Calculated properties

- InMnGaF₆ [P312, no. 149], (11-20)-oriented surface, 8.1 Å film: PET-OMat-S (machine-learned potential) surface energy per unit area 0.36 J m-2